- bilayer of α-In2Se3 (fourfold side down) on α-In2Se3 (fourfold side up) in AcBbA AbBcA stacking, at -4% biaxial strain, sites lettered from the bottom, anions in capitals: LDA (remark: not checked against measurements; a layer's own planes slip at some shifts, so it may keep its form only by symmetry) ΔE relative to AcBbA BcCaB stacking 68.06 meV per unit cell, interlayer distance between facing atomic planes 3.708 angstrom